DFT results

reaction Rh(EtCp)(cod)* → Rh(EtCp)* + cod* on Rh(211) precovered with 11.2 H per nm², 1.78 nm² cell, cod: 1,5-cyclooctadiene / r2SCAN+rVV10//rev-vdW-DF2 (remark: the same calculation in rev-vdW-DF2 missed its lab check on clean surfaces' barriers; an adsorbate's ring lies on the surface, and has nearly left its metal; the barrier may be too high, as the path starts above the reactants' lowest state; a lower path, on which other bonds change too, may exist; DFT didn't follow the whole path; the slab's lower magnetic state isn't used) / E$_{TS}$ − E$_{IS}$, with the adsorbed reactant as initial state: 1.52 eV
reaction Ru(Me-amd)2* → Ru(CH3NC(CH3)NCH2)(Me-amd)* + H* on Ru(10-15), Me-amd: N,N'-dimethylacetamidinate / RPBE//rev-vdW-DF2 (remark: the barrier may be far too high, as the path may not begin at the reactant's lowest pose) / E$_{TS}$ − E$_{IS}$, with the adsorbed reactant as initial state: 0.93 eV
the reaction CH3CH2I* → CH3CHI* + H* on Ir(111) precovered with 1.9 (Cp) per nm², 1.61 nm² cell / rev-vdW-DF2 (remark: this method missed its lab check on clean surfaces' barriers; the layer has a lower arrangement that the search missed; further bonds break past the saddle) / E$_{TS}$ − E$_{IS}$, with the adsorbed reactant as initial state: 1.02 eV / reverse activation energy relative to the separately adsorbed products: 1.20 eV
MoO$_{2}$I$_{2}$(ads) → MoOI$_{2}$(ads) + O(ads) on Mo(321) at a H precoverage of 10.8 nm⁻², 1.11 nm² of surface per periodic cell / r2SCAN+rVV10//rev-vdW-DF2 (remark: the same calculation in rev-vdW-DF2 missed its lab check on clean surfaces' barriers; the layer rearranges into a higher form than its reference, and a lower one may exist; it may split as it lands) / E$_{TS}$ − E$_{IS}$, with the adsorbed reactant as initial state: 0.65 eV